Within TASK, near-interface C_O in an a-HfO2/a-In3GaZn2O8 stack (z = 0.5 Å into amorphous In3GaZn2O8, with z = 0 at interface 1) (remark: one site in one model; one charge is only metastable; the glass itself may hold the carrier; includes a wider rearrangement of the stack; the same calculation in HSE06 missed its lab check) is found to have a (+2/+1) charge transition level above the a-In3GaZn2O8 VBM of 2.57 eV.

Within DFT-r2SCAN, C on O's site with added H near the interface of amorphous Al2O3 on amorphous In3GaZn2O8 (5.3 Å into the amorphous In3GaZn2O8 from interface 1) (remark: one site in one model; one charge is only metastable; the passivant doesn't stay bonded at the defect; includes a wider rearrangement of the stack; an unsure charge correction; its depth differs with its charge; the same calculation in HSE06 missed its lab check) is found to have a (+5/+4) charge transition level above the a-In3GaZn2O8 VBM of 5.95 eV.